compound	theory	remark	mass density ρm [g/cm3]	modulus of elasticity [GPa]	mean coordination number	average bond length d_avg [Å]	formation energy per atom [eV/atom]
In7Si14Se79 glass	r2SCAN+rVV10	a learned potential made the glass	4.062	13.9	2.51	2.398	-0.216